First-principles data

LAK run on scandium copper telluride Sc6CuTe2 in #189 (remark: doubtful: it includes the strain energy of another functional's geometry) finished: energy of formation = -0.57 eV per atom